DFT results

Task: estimate the HSE06 result for the C_i defect in AlN (charge 0, spin 1, about Cs symmetry, nucleus: Al with 4 N at 1.92 to 1.96 Å, 2.49 Å from the atom with the most spin) (remark: the ground state is unsure; the isotropic part lacks core polarization).
Answer: isotropic ²⁷Al hyperfine coupling a -4.13 MHz and axial ²⁷Al hyperfine coupling b (A∥ = a + 2b) 1.74 MHz

Task: estimate the r²SCAN on HSE06 geometries result for Mg on Al's site next to a vacancy of Al in α-Al2O3 (space group R-3c) (charge -1, spin 1/2, about C1 symmetry, nucleus: Al with 6 O at 1.76 to 2.08 Å, 1.92 Å from the atom with the most spin) (remark: the ground state is unsure; the isotropic part lacks core polarization).
Answer: isotropic ²⁷Al hyperfine coupling a -14.8 MHz and axial ²⁷Al hyperfine coupling b (A∥ = a + 2b) 1.09 MHz